Simulation summary

Within r2SCAN meta-GGA, PNO (I212121) (-1.6% uniaxial strain along [100]) (remark: without LO-TO splitting) is found to have a highest phonon wavenumber at q = 0 (without LO–TO splitting) of 1277 cm-1.